DFT results

r2SCAN ΔSCF on r2SCAN+rVV10 geometries run on Ir(111), with a quarter layer of O in fcc hollows (2×2), C atom (bonded to 3 H and C) of intact adsorbed (1,5-cyclooctadiene)(ethylcyclopentadienyl)iridium, coverage 0.98 per nm² (remark: not checked against measurements; the hole is probably overscreened in this small cell) finished: core-level C 1s binding-energy shift (relative to C bonded to 3 H and C in gaseous Ir(EtCp)(cod), after adding the adsorbate-free surface's work function) = 0.29 eV, final-state (screening) part of the C 1s shift (relative to C bonded to 3 H and C in gaseous Ir(EtCp)(cod), after adding the adsorbate-free surface's work function) = -1.34 eV
RPBE on rescaled r2SCAN geometries run on an extra F atom in amorphous W36Si14N50, mean over cells, without zero-point energy (remark: not checked against measurements; the glass itself settled at a site, which makes this unsure; a most stable site has a host atom moved to another place, and a lower one may have been missed; a cell of the glass isn't fully settled; a learned potential made the glass) finished: solution energy at the most stable site (per atom, from F2 gas) = -3.63 eV
TASK run on C interstitial near the SiO2/4H-SiC(1-100) interface, 1.0 Å into the amorphous SiO2 from interface 2, bonded to 1 C + 1 O at charge +2, bonded to 1 C + 1 O + 1 Si at charge -2 (remark: one site in one model; shallow levels aren't counted; includes a wider rearrangement of the stack; the defect moves or rebonds away from this site) finished: stable charge with the Fermi level at the VBM of 4H-SiC = 2 e, stable charge with the Fermi level at the CBM of 4H-SiC = 0.00 e
HSE06-D3(BJ) on r2SCAN+rVV10 geometries run on parallel-stacked bilayer GaS halfway between the AbbA BccB and AbbA CaaC stackings, ε_xx = ε_yy = +4%, atomic planes listed from the bottom, A/B/C for anions and a/b/c for cations (remark: not checked against measurements; sensitive to the layer spacing, which this method didn't relax) finished: energy relative to AbbA BccB stacking = 22.42 meV per unit cell
r2SCAN ΔSCF on r2SCAN+rVV10 geometries run on low-cristobalite SiO2 (101) facet terminated by single silanols at 4.9/nm², surface O atom (bonded to Si, and to Sb of the adsorbate; 0.3 Å below the adsorbate-free surface's top heavy atom) beside the adsorbed product of the step O-SbCl2* + H2S → O-SbCl(SH)* + HCl (earlier: SbCl3 binds at O-H and loses Cl as HCl), at a coverage of 0.61/nm² (remark: its lab check passed, but had no case like this; the product may have lower forms) finished: initial-state part of the O 1s shift (relative to the substrate's own line) = -0.19 eV
optB88-vdW//rev-vdW-DF2 run on reaction Mo((CH3)3CN)2(N(CH3)2)2* → Mo(CH3C(CH2)(CH3)N)((CH3)3CN)(N(CH3)2)2* + H* on Si-terminated tetragonal MoSi2(112) precovered with 4.8 Cl per nm², cell cross-section 1.65 nm^2 (remark: the same calculation in rev-vdW-DF2 missed its lab check on clean surfaces' barriers; the surface itself rearranges; the layer rearranges into a higher form than its reference, and a lower one may exist) finished: activation barrier from the adsorbed reactant = 2.08 eV, energy of the transition state relative to the gas-phase reactant = 0.21 eV
dielectric-dependent range-separated hybrid r2SCAN run on Os replacing one Pd atom in isolated 1L pentagonal PdSe2 finished: most stable charge with Fermi level in mid gap = 0.00 e, highest stable charge = 1 e, lowest stable charge = -1 e
rev-vdW-DF2 run on SiH3 adsorbed on Si-terminated Mo3Si(110) precovered with 7.4 Br per nm², 1.35 nm² cell (remark: this method missed its lab check on clean surfaces; the layer rearranges into a higher form than its reference, and a lower one may exist; an adsorbed state may be short-lived) finished: formation energy (against SiH4(g) and H2(g)) = 0.29 eV, change in adsorption energy from the clean surface (positive if weaker) = 1.47 eV
RPBE//rev-vdW-DF2 run on surface reaction Si3H8_ad → SiH3SiH2SiH2_ad + H_ad on Si-terminated WSi2(112) (tetragonal phase) in the presence of 14.5 coadsorbed F per nm², cell cross-section 1.24 nm^2 (remark: the surface itself rearranges; the layer rearranges into a lower form than its reference; the layer has a lower arrangement that the search missed; counts from the reactant's rearranged layer; the top may be too high, as its layer is in a higher form than the reactant's; may include a further rebuilding of the surface; the reactant is unbound in this method, so this means little) finished: activation barrier from the adsorbed reactant = 2.32 eV
optB88-vdW//rev-vdW-DF2 run on reaction SiH2I2* → SiH2I* + I* on Si-terminated IrSi(011) (axes b < a < c) precovered with 2.5 CH2CHCH2 per nm², cell cross-section 1.57 nm^2 (remark: the same calculation in rev-vdW-DF2 missed its lab check on clean surfaces' barriers; the saddle is mainly another motion than the bond's breaking; it binds differently on the clean surface; the clean surface's value is doubtful) finished: energy of the transition state less that on the clean surface, both relative to the gas = 0.76 eV
r2SCAN run on In-Ga-Zn oxide (amorphous, 2:1:1 metal atomic ratio), Ga atom (bonded to 4 O; 3.77 Å from the defect) at an O vacancy holding two H (charge 0; as two H on metals; the missing O was bonded to 1 In, 2 Ga and 1 Zn; nearest metals Ga at 1.7 Å, Zn at 1.8 Å, In at 2.2 Å, Ga at 3.1 Å and In at 3.7 Å) (remark: such values missed their lab check; a learned potential made the glass) finished: quadrupole coupling C_Q of ⁷¹Ga = 15.9 MHz, field-gradient asymmetry η = 0.62
r2SCAN run on WC (space group P-6m2, hexagonal), WC-type, uniaxial tension along [10-11], other stress components relaxed finished: strain energy (at 1% tensile strain) = 2.2 meV/atom, strain energy (at 2.5% tensile strain) = 13.2 meV/atom, strain energy (at 5% tensile strain) = 50.2 meV/atom, strain energy (at 7.5% tensile strain) = 105.5 meV/atom, strain energy (at 10% tensile strain) = 173.8 meV/atom, strain energy (at 12.5% tensile strain) = 248.1 meV/atom